Computed values

surface Si vacancy on C11b WSi$_2$(103) with Si/W termination, ideal cut | GGA-PBEsol (remark: the same calculation in r2SCAN missed its lab check on pure metals' adatoms; this ideal face wouldn't be stable in equilibrium; may not be converged with the cell's size) | activation energy of diffusion, formation plus migration (along [010], stoichiometric crystal at 300 °C) 2.36 eV | activation energy of diffusion, formation plus migration (across [010], stoichiometric crystal at 300 °C) 3.02 eV